Simulation summary

Within r²SCAN+rVV10, orthorhombic Mo4Pt3Cu (space group Cmm2, No. 35) (using the Mo4Pt3Ag cell parameters) is found to have a density of states within about 0.2 eV of the Fermi level of 0.644 states/eV per atom.
cubic Mn3CrRu4 (space group Im-3m, No. 229) was studied in r2SCAN meta-GGA, where its density of states within about 0.2 eV of the Fermi level equals 0.882 states/eV per atom, its spin polarisation near the Fermi level equals 79.40 % and its largest spin moment on one atom equals 3.454 μB.